First-principles data

amorphous Ti5Si3, melt-quenched
functional: r2SCAN on PBEsol geometries
remark: a learned potential made the glass
DOS at E_F: 0.78 states/(eV atom)
energy above the P63/mcm crystal: 0.290 eV/atom

elemental ruthenium (space group P63/mmc), H atoms dispersed at random in the lattice interstices, 12.0 defects per 100 lattice sites
functional: LDA on PBEsol geometries
DOS at E_F: 0.75 states/(eV atom)

AlIr (space group Pm-3m), random substitution of iridium by fluorine, concentration 6% on the iridium sublattice, 2.8 per 100 sites overall
functional: LDA on PBEsol geometries
remark: many defects may have changed form on relaxing
DOS at E_F: 0.15 states/(eV atom)

aluminium (space group Fm-3m), random substitution of aluminum by phosphorus, 12.0 defects per 100 lattice sites
functional: r2SCAN on PBEsol geometries
DOS at E_F: 0.37 states/(eV atom)

CoSi (space group P213), free-standing 1.75 nm thick (100) film, 32 atomic layers, both faces Co/Si-terminated and cut 0.87 Å above the next Co/Si layer
functional: DFT-r2SCAN
remark: magnetic here, unlike the bulk, perhaps spuriously; functionals differ widely on its moments
DOS at E_F: 0.266 states/(eV atom)

RuAl (space group Pm-3m), free-standing 1.04 nm thick (100) film, 7 atomic layers, both faces Al-terminated, with 5.6 O atoms/nm² adsorbed in an ordered layer on the top face
functional: DFT-r2SCAN
density of states at the Fermi energy per conductor atom: 0.457 states/(eV atom)

tungsten silicide (space group I4/mmm), freestanding 1.78 nm thick membrane with (101) surface orientation, made, 18 atomic layers thick, Si surface and W subsurface layers on each side, 0.99 Å apart before relaxation
functional: PBEsol on rescaled r2SCAN geometries
DOS at E_F: 0.405 states/(eV atom)

rhodium monosilicide (space group Pnma), random substitution of rhodium by silicon, concentration 12% on the rhodium sublattice, 6.0 per 100 sites overall
functional: r2SCAN on PBEsol geometries
remark: a cell changed shape, which a film might not allow
DOS at E_F: 0.23 states/(eV atom)

pentamolybdenum trisilicide (space group I4/mcm), random substitution of silicon by molybdenum, concentration 17% on the silicon sublattice, 6.2 per 100 sites overall
functional: DFT-PBEsol
DOS at E_F: 0.66 states/(eV atom)

W (space group Im-3m), free-standing 1.83 nm thick (111) film, 20 atomic layers
functional: RPBE on rescaled r2SCAN geometries
DOS at E_F: 0.456 states/(eV atom)

niobium trialuminide (space group I4/mmm), O atoms dispersed at random in the lattice interstices, tetragonal D022, 12.0 defects for every 100 host lattice sites
functional: r2SCAN on PBEsol geometries
DOS at E_F: 0.13 states/(eV atom)

scandium trialuminide (space group Pm-3m), free-standing [110] nanowire (d = 0.55 nm), wire stoichiometry Al6Sc2, 8 atoms in the 1D unit cell
functional: RPBE on rescaled r2SCAN geometries
DOS at E_F: 1.04 states/(eV atom)

ruthenium monosilicide (space group Pm-3m), freestanding 0.82 nm thick membrane with (110) surface orientation, made, 4 monolayers
functional: RPBE on rescaled r2SCAN geometries
DOS at E_F: 0.403 states/(eV atom)

copper (space group Fm-3m), freestanding 1.07 nm thick membrane with (100) surface orientation, made, slab of 6 atomic layers, ordered H adlayer (7.8 atoms/nm²) on the top surface
functional: RPBE on rescaled r2SCAN geometries
density of states at the Fermi energy per conductor atom: 0.304 states/(eV atom)

molybdenum monophosphide (space group P-6m2), freestanding 0.8 nm thick membrane with (0001) surface orientation, made, 5 atomic layers, Mo-terminated on both sides, ordered N adlayer of 5.5 atoms/nm² on the top surface
functional: PBEsol on rescaled r2SCAN geometries
density of states at the Fermi energy per conductor atom: 0.760 states/(eV atom)

dinickel silicide (space group Pnma), randomly distributed Si vacancies, concentration 19% on the silicon sublattice, 6.2 per 100 sites overall
functional: DFT-PBEsol
DOS at E_F: 0.51 states/(eV atom)